At the GGA-PBEsol level, the band of the antisymmetric N-C stretch of CH3 bonded to N (3 modes per cell) at the reacting site after the step La-O-H* + Hf(NMe2)4 → La-O-Hf(NMe2)3* + HNMe2 (earlier: LaCp3 binds at O-H and loses Cp as CpH, then H2O replaces the grafted group's Cp with OH, releasing CpH (twice)) on hydroxylated α-cristobalite SiO<sub>2</sub>(101) (single silanols, 4.9 OH/nm²) (computational cell 1.6 nm² in area) (remark: such values missed their lab check in r2SCAN+rVV10; another conformer than in r2SCAN+rVV10; other bonds also changed, which the equation doesn't show; the product may have lower forms) shows a harmonic freq. (intensity-weighted avg.) of 1169 1/cm.